GeSi15 in Amm2, neutral Si interstitial, 32-atom cell, Si-rich | SevenNet-0 (machine-learned potential) | formation energy: 2.46 eV
tetragonal GaAg2SrSi in I4mm | HSE06 hybrid DFT (remark: doubtful: it includes the strain energy of another functional's geometry) | formation energy: -0.27 eV/atom